Compound, Space group, Functional, Result
La5Ag4Au, P4/mmm, DFT (r2SCAN), states at the Fermi level per eV per atom of its element (La 5d) 1.04; states at the Fermi level per eV per atom of its element (La 4f) 0.12; states at the Fermi level per eV per atom of its element (Ag 4d) 0.066; states at the Fermi level per eV per atom of its element (Au 5d) 0.082
Sc5CoCu2, Pbam, DFT (r2SCAN), states at the Fermi level per eV per atom of its element (Sc 3d) 0.84; states at the Fermi level per eV per atom of its element (Co 3d) 0.35; states at the Fermi level per eV per atom of its element (Cu 3d) 0.12
YPd6Sn4, P-6m2, DFT (r2SCAN), states at the Fermi level per eV per atom of its element (Y 4d) 1.20; states at the Fermi level per eV per atom of its element (Pd 4d) 0.31; states at the Fermi level per eV per atom of its element (Sn 5s) 0.058; states at the Fermi level per eV per atom of its element (Sn 5p) 0.54
ZrCu5, P6/mmm, DFT (r2SCAN), states at the Fermi level per eV per atom of its element (Zr 4d) 2.60; states at the Fermi level per eV per atom of its element (Cu 3d) 0.25